First-principles data

Formula, Case, Theory, Remark, Result
"TiN(111), with a full layer of O in the places of the next N, and H on one O in three", "reaction Mo(PhEt)2 → MoC8H10(H)* + C8H10* (addition of the surface's O-H to its PhEt ligand and its Mo, with what it took from the surface in brackets, in which further bonds part too; Mo(PhEt)2 = bis(ethylbenzene)molybdenum), 1.62 nm² cell, gas at 10 Pa", transition-state theory on rev-vdW-DF2//r²SCAN+rVV10, this method missed its lab check on sticking probabilities, Arrhenius activation energy of the reaction from the adsorbed state (250 °C) 1.90 eV; log10 of the rate constant of the reaction from the adsorbed state in s⁻¹ (250 °C) -4.9; log10 of the reverse rate constant in s⁻¹ (250 °C) -6.1; log10 of the reaction probability per collision (250 °C) -13.2
bare Ru(0001), "reaction CoCp2 → C10H9Co* + H* (by C-H scission; CoCp2 = bis(cyclopentadienyl)cobalt) at a full inhibitor layer of bis(dimethylamino)dimethylsilane (bound by SiMe2(NMe2)2 → SiC6H17N2* + ½ H2; 1.9 per nm²), less one molecule per cell,, 1.57 nm² cell, gas at 10 Pa", transition-state theory on rev-vdW-DF2//r²SCAN+rVV10, not checked against measurements; with estimated vibrations, Arrhenius activation energy of the reaction from the adsorbed state (250 °C) 0.15 eV; log10 of the rate constant of the reaction from the adsorbed state in s⁻¹ (250 °C) 11.6; log10 of the reverse rate constant in s⁻¹ (250 °C) 5.9; log10 of the reaction probability per collision (250 °C) 0.0
"amorphous Si2N2O slab bearing NH2 (1.7 nm⁻²), OH (3.4 nm⁻²) and NH (3.4 nm⁻²)", "reaction O-H* + Ru(PhEt)(Et-chd) → O-Ru(PhEt)(Et-chd·H)* (Ru(PhEt)(Et-chd) = (1-ethyl-1,4-cyclohexadiene)(ethylbenzene)ruthenium), 1.18 nm² periodic slab, gas held at 10 Pa", transition-state theory on HSE06-D3(BJ)//r²SCAN+rVV10, r2SCAN+rVV10 missed its lab check on sticking probabilities; a lower path may exist; its edge-sharing tetrahedra may be unusually reactive; one patch of a glass that a learned potential made; the slab has a lower form, "Arrhenius activation energy of the reaction from the adsorbed state (250 °C) 1.71 eV; log10 of the rate constant of the reaction from the adsorbed state in s⁻¹ (250 °C) -4.4; log10 of the reverse rate constant in s⁻¹ (250 °C) 4.7; log10 of the forward rate per site in s⁻¹, ignoring the reverse reaction (250 °C) -9.2"
"Si0.5Ge0.5(100) with Si–Ge dimers each carrying OH on the Si and H on the Ge, the OH alternating sides along the row", "reaction O-H* + MoF6 → O-MoF5* + HF, 1.22 nm² periodic slab, gas held at 10 Pa", transition-state theory on HSE06-D3(BJ)//r²SCAN+rVV10, r2SCAN+rVV10 missed its lab check on sticking probabilities; an electron probably moves on adsorption; its electronic state is in doubt; one random arrangement of the alloy, Arrhenius activation energy of the reaction from the adsorbed state (250 °C) 0.60 eV; log10 of the rate constant of the reaction from the adsorbed state in s⁻¹ (250 °C) 5.3
amorphous HfO2 with 6.7 OH per nm², "reaction Hf(NMe2)4 → HfC8H24N4(H)* (in which the surface's O-H bond parts, with what it took from the surface in brackets; Hf(NMe2)4 = tetrakis(dimethylamido)hafnium) at a full inhibitor layer of octylphosphonic acid (bound by OctPO3H2 + OH* → PC8H17O3* + H* + H2O; 5.0 per nm²), less one molecule per cell,, 1.19 nm² cell, gas at 10 Pa", transition-state theory on optB88-vdW//r²SCAN+rVV10, "not checked against measurements; from a constrained structure, not a true saddle; one patch of a glass that a learned potential made; the reference layer relaxed to a lower form; with estimated vibrations", Arrhenius activation energy of the reaction from the adsorbed state (250 °C) 3.78 eV; log10 of the rate constant of the reaction from the adsorbed state in s⁻¹ (250 °C) -26.5; log10 of the reaction probability per collision (250 °C) -36.5
amorphous Si3N4 with 4.3×10¹⁴ cm⁻² NH2 and 4.3×10¹⁴ cm⁻² NH, "reaction [C8H17O3P]H* + Ru(EtCp)2 → [C8H17O3P]Ru(EtCp)* + EtCpH (Ru(EtCp)2 = bis(ethylcyclopentadienyl)ruthenium) at a full inhibitor layer of octylphosphonic acid (bound by OctPO3H2 + NH2* → PC8H18O3* + NH3; 4.3 per nm²), less one molecule per cell,, 1.16 nm² periodic slab, gas held at 10 Pa", transition-state theory on ωB97M-V//r²SCAN+rVV10, "not checked against measurements; from a constrained structure, not a true saddle; its edge-sharing tetrahedra may be unusually reactive; one patch of a glass that a learned potential made; the reference layer relaxed to a lower form; the slab has a lower form; with estimated vibrations", "Arrhenius activation energy of the reaction from the adsorbed state (250 °C) 1.78 eV; log10 of the rate constant of the reaction from the adsorbed state in s⁻¹ (250 °C) -4.2; log10 of the reverse rate constant in s⁻¹ (250 °C) 10.5; log10 of the forward rate per site in s⁻¹, ignoring the reverse reaction (250 °C) -12.4"
"Cu (111), bare", "reaction [C6H6N]* + Hf(MeCp)2Me2 → Me* + [C6H6N]Hf(MeCp)2Me (Hf(MeCp)2Me2 = dimethylbis(methylcyclopentadienyl)hafnium) at a full inhibitor layer of aniline (bound by aniline → C6H6N* + ½ H2; 5.4 per nm²), less one molecule per cell,, 1.48 nm² periodic slab, gas held at 10 Pa", transition-state theory on optB88-vdW//r²SCAN+rVV10, "not checked against measurements; a higher saddle may lie on the way; a lower path may exist; a surface atom is drawn up, over an unknown barrier; an inhibitor lifts off the surface, over an unknown barrier; an unconfirmed saddle; with estimated vibrations", Arrhenius activation energy of the reaction from the adsorbed state (250 °C) 2.05 eV; log10 of the rate constant of the reaction from the adsorbed state in s⁻¹ (250 °C) -7.6; log10 of the reverse rate constant in s⁻¹ (250 °C) 6.7; log10 of the reaction probability per collision (250 °C) -18.8
amorphous Al2O3 with 7.2 OH/nm², "reaction [C8H11O2Si]* + Mo(CO)6 → [C8H11O2Si]Mo(CO)5* + CO at a full inhibitor layer of trimethoxy(phenyl)silane (bound by SiPh(OMe)3 + H* → SiC8H11O2* + CH4O; 1.8 per nm²), 1.11 nm² periodic slab, gas held at 10 Pa", transition-state theory on optB88-vdW//r²SCAN+rVV10, not checked against measurements; one patch of a glass that a learned potential made; the slab has a lower form; with estimated vibrations, Arrhenius activation energy of the reaction from the adsorbed state (250 °C) 1.30 eV; log10 of the rate constant of the reaction from the adsorbed state in s⁻¹ (250 °C) 0.4; log10 of the reverse rate constant in s⁻¹ (250 °C) 8.1; log10 of the reaction probability per collision (250 °C) -9.7
amorphous WO3 with 4.1 OH/nm² (model of the native oxide on W), "reaction C6H11O* + H2O → C6H12O + OH* at a full inhibitor layer of 3-hexyne (bound by hexyne + H* → C6H11*; 2.7 per nm²), 1.46 nm² periodic slab, gas held at 10 Pa", transition-state theory on r²SCAN+rVV10, this method missed its lab check on layers' densities and losses; one patch of a glass that a learned potential made, Arrhenius activation energy of the reaction from the adsorbed state (250 °C) 1.49 eV; log10 of the prefactor of the reaction from the adsorbed state in s⁻¹ (250 °C) 11.1; log10 of the rate constant of the reaction from the adsorbed state in s⁻¹ (250 °C) -3.2; log10 of the reverse rate constant in s⁻¹ (250 °C) 2.2; log10 of the reaction probability per collision (250 °C) -15.3
"W (110), bare", "reaction Mo(cht)(CO)3 → Mo(cht)(CO)2* + CO* (Mo(cht)(CO)3 = tricarbonyl(cycloheptatriene)molybdenum) at a full inhibitor layer of butanal (bound by butanal → C4H7O* + ½ H2; 4.0 per nm²), less one molecule per cell,, 1.48 nm² periodic slab, gas held at 10 Pa", transition-state theory on rev-vdW-DF2//r²SCAN+rVV10, "not checked against measurements; a higher saddle may lie on the way; from a constrained structure, not a true saddle; the inhibitors move aside, over an unknown barrier; with estimated vibrations", "Arrhenius activation energy of the reaction from the adsorbed state (250 °C) 0.73 eV; log10 of the rate constant of the reaction from the adsorbed state in s⁻¹ (250 °C) 6.4; log10 of the forward rate per site in s⁻¹, ignoring the reverse reaction (250 °C) 4.1"
"SiO2(101) (α-cristobalite, 4.9 Si-H/nm²)", "reaction Si-H* + Hf(NEtMe)4 → Si-NEtMe* + HfH(NEtMe)3 (Hf(NEtMe)4 = tetrakis(ethylmethylamido)hafnium), 1.63 nm² periodic slab, gas held at 10 Pa", transition-state theory on optB88-vdW//r²SCAN+rVV10, r2SCAN+rVV10 missed its lab check on sticking probabilities; an unconfirmed saddle; with estimated vibrations, Arrhenius activation energy of the reaction from the adsorbed state (250 °C) 0.65 eV; log10 of the rate constant of the reaction from the adsorbed state in s⁻¹ (250 °C) 2.5; log10 of the reverse rate constant in s⁻¹ (250 °C) 11.1; log10 of the reaction probability per collision (250 °C) -8.1
"native cobalt oxide, modelled as wurtzite CoO(0001) with 5.7 bridging OH/nm²", "reaction Ru(tmm)(CO)3 → Ru(tmm)(CO)2* + CO (Ru(tmm)(CO)3 = tricarbonyl(trimethylenemethane)ruthenium) at a full inhibitor layer of 3-hexyne (bound by hexyne + H* → C6H11*; 2.8 per nm²), less one molecule per cell,, 1.40 nm² periodic slab, gas held at 10 Pa", transition-state theory on optB88-vdW//r²SCAN+rVV10, not checked against measurements; an unconfirmed saddle; this method nearly closes the oxide's gap; with estimated vibrations, Arrhenius activation energy of the reaction from the adsorbed state (250 °C) 1.47 eV; log10 of the rate constant of the reaction from the adsorbed state in s⁻¹ (250 °C) -1.1; log10 of the reverse rate constant in s⁻¹ (250 °C) 8.9; log10 of the reaction probability per collision (250 °C) -12.0
clean distorted cubic-phase TaN(100), "reaction HfCl4 → HfCl3* + Cl* at a full inhibitor layer of pyridine (bound by pyridine → C5H4N* + ½ H2; 5.2 per nm²), 1.54 nm² periodic slab, gas held at 10 Pa", transition-state theory on rev-vdW-DF2//r²SCAN+rVV10, "not checked against measurements; from a constrained structure, not a true saddle; its electronic state is in doubt; the ideal slab's distortion is peculiar to this cell; the reference layer relaxed to a lower form; the top may be a constrained point on the way into the layer; with estimated vibrations", "Arrhenius activation energy of the reaction from the adsorbed state (250 °C) 2.60 eV; log10 of the rate constant of the reaction from the adsorbed state in s⁻¹ (250 °C) -13.4; log10 of the forward rate per site in s⁻¹, ignoring the reverse reaction (250 °C) -23.6"
"Ta (110), bare", "reaction HfCl4 → HfCl3* + Cl* at a full inhibitor layer of aniline (bound by aniline → C6H6N* + ½ H2; 2.4 per nm²), 1.23 nm² periodic slab, gas held at 10 Pa", transition-state theory on optB88-vdW//r²SCAN+rVV10, not checked against measurements; an unconfirmed saddle; with estimated vibrations, "Arrhenius activation energy of the reaction from the adsorbed state (250 °C) 0.70 eV; log10 of the rate constant of the reaction from the adsorbed state in s⁻¹ (250 °C) 6.3; log10 of the reverse rate constant in s⁻¹ (250 °C) 8.2; log10 of the forward rate per site in s⁻¹, ignoring the reverse reaction (250 °C) 0.7"
OH-terminated hexagonal La2O3(0001) at a coverage of 10.0 OH nm⁻², "reaction O-H* + HfCl4 → O-HfCl3* + HCl at a full inhibitor layer of aniline (bound by aniline + OH* → C6H6N* + H2O; 3.3 per nm²), less one molecule per cell,, 1.20 nm² periodic slab, gas held at 10 Pa", transition-state theory on ωB97M-V//r²SCAN+rVV10, "not checked against measurements; from a constrained structure, not a true saddle; the slab has a lower form; the surface has many forms, and lower ones may exist; the true top may be higher; with estimated vibrations", Arrhenius activation energy of the reaction from the adsorbed state (250 °C) 0.67 eV; log10 of the rate constant of the reaction from the adsorbed state in s⁻¹ (250 °C) 8.5; log10 of the reaction probability per collision (250 °C) 0.0
H-terminated Si(110) (one H per top-layer Si atom), "reaction Ru(dmbd)(CO)3 → Ru(dmbd)(CO)2* + CO (Ru(dmbd)(CO)3 = tricarbonyl(2,3-dimethylbutadiene)ruthenium), 1.25 nm² periodic slab, gas held at 10 Pa", transition-state theory on ωB97M-V//r²SCAN+rVV10, r2SCAN+rVV10 missed its lab check on sticking probabilities, Arrhenius activation energy of the reaction from the adsorbed state (250 °C) 1.48 eV; log10 of the rate constant of the reaction from the adsorbed state in s⁻¹ (250 °C) -0.9; log10 of the reverse rate constant in s⁻¹ (250 °C) 6.2; log10 of the reaction probability per collision (250 °C) -14.4